First-principles data

According to rVV10, the V_Se[0] defect in SnGe2SeTe2 (P3m1) (24-atom cell, from the pure elements) (remark: doubtful: it includes the strain energy of another functional's geometry) has a formation energy of 2.14 eV.

According to GGA-PBEsol, the V_Zr[0] defect (site 1 of 4) in Zr6CN5 (P2/m) (24-atom cell, from the pure elements) has a formation energy of 3.76 eV.

According to LDA, a neutral Mo vacancy in a sheet of MoS2 (under +1.2% of biaxial strain in its plane, 36-atom cell, S-rich) (remark: doubtful: it includes the strain energy of another functional's geometry) has a formation energy of 4.56 eV.

At the PBE+D3(BJ) level, a neutral Se-on-Bi antisite in BiSbSeTe2 (P-1) (30-atom cell, from the pure elements) (remark: doubtful) shows a formation energy of 1.46 eV.

At the PBE+D3(BJ) level, the S_Sn[0] defect in HfSnS2Se2 (P2/m) (24-atom cell, from the pure elements) shows a formation energy of 2.28 eV.

According to PET-OMat-S (machine-learned potential), a neutral Hf vacancy in HfSnS4 (P-3m1) (24-atom cell, from the pure elements) (remark: doubtful: it includes the strain energy of another functional's geometry) has a formation energy of 8.99 eV.

At the PBE+D3 level, a neutral Sn vacancy (6-fold site) in spinel Sn3N4 (Fd-3m) (28-atom cell, Sn-rich) (remark: doubtful: it includes the strain energy of another functional's geometry) shows a formation energy of 7.53 eV.

At the PBE+D3(BJ) level, the V_Te[0] defect (next to 1 Hf and 5 Te) in HfTe5 (Cmcm) (36-atom cell, Te-rich) (remark: doubtful) shows a formation energy of 1.09 eV.